Calculated properties

TiSn3S7Se (R3m, no. 160), neutral Sn vacancy, supercell size: 24 atoms by r²SCAN => mean outward shift of the defect site's first shell of neighbours -0.169 Å, largest shift of a host atom 0.916 Å
CsVMo2O8 (P-3) by rMS-RPBEl => largest spin moment on one atom 1.699 μB
BaIrNiAs2 (I-4m2, no. 119), (100) slab, 8.0 Å thick film by r2SCAN+rVV10 => surface energy 0.83 J/m2
Nb2PtAl3 (R-3m, no. 166) by PBEsol => density of states within about 0.4 eV of the Fermi level 0.516 states/eV per atom, shear modulus (Hill average) 113.5 GPa, Young's modulus (Hill average) 281.4 GPa, elastic constant C11 316.3 GPa, elastic constant C12 85.30 GPa, elastic constant C13 115.9 GPa
Hf6MnVN2 (Amm2, no. 38) by SevenNet-0 (machine-learned potential) => shear modulus (Hill average) 37.37 GPa, Young's modulus (Hill average) 102.7 GPa, highest zone-centre vibration of the computed cell 455.8 cm⁻¹, Poisson's ratio (Hill average) 0.374, longitudinal speed of sound in a polycrystal 3.895 km/s, transverse speed of sound in a polycrystal 1.748 km/s
FeRh4Si2 (R-3m, no. 166), (10-11) slab, 10.4 Å thick film by vdW-DF-C09 (remark: doubtful: it includes the strain energy of another functional's geometry) => surface energy 2.56 J/m2
ScBi2S4Cl (C2/m), (010) surface, 5.9 Å film by r²SCAN => surface energy 0.81 J/m2
Ga3AlAs2Sb2 (Pm, no. 6), Ga-site Pb (site 3 of 3), 1 of 12 replaced by r2SCAN+SOC (remark: doubtful: it includes the strain energy of another functional's geometry) => substitution energy 1.68 eV
TaCoNi2, (100) slab, around 7 Å in thickness by r²SCAN => work function 4.53 eV
AsP3 (R3), neutral As-on-P antisite, 36-atom cell by HSE06 => calculated widest gap near the Fermi level 1.742 eV, calculated gap between filled and empty levels 1.742 eV
L12 PtNi3 (Pm-3m), (111) surface, 6.2 Å film by HSE06 (remark: doubtful: it includes the strain energy of another functional's geometry) => surface energy 1.03 J/m2
Ti2CN (P-1, no. 2), neutral C vacancy (site 1 of 2), 24-atom supercell, elemental reference states by SevenNet-l3i5 (machine-learned potential) => formation energy 1.20 eV
Cu3AgBi2O6 (P21/c, no. 14) by PBEsol (remark: doubtful: the cell and its end members may not have kept one structure) => energy of mixing from Ag2BiO3 and Cu2BiO3 in the Pc structure -11.56 meV/atom
LiSeAsS (Cm, no. 8), (010) slab, 13.2 Å thick film by HSEsol => electron affinity 4.53 eV
Ru3Ir2 (P-6m2), Au substituting for Ir (site 1 of 2), 25% Au by r²SCAN => lattice constant a 2.726 Å, lattice constant c 21.93 Å, mean distance from the doped site to its 12 nearest neighbours 2.805 Å, change in volume per atom 2.466 %
Ir3Co4 (Imm2, no. 44) by r²SCAN (remark: not the ground state) => density of states within about 0.4 eV of the Fermi level 1.060 states/eV per atom, spin polarisation near the Fermi level -35.07 %, largest spin moment on one atom 2.066 μB